Simulation summary

crystal & space group & case & theory & {1 1 −11} Wulff area fraction [%] \\
\hline
Hg$_5$Hf$_9$C$_8$ & C2/m & face: (1 1 -11) & r2SCAN & 16 \\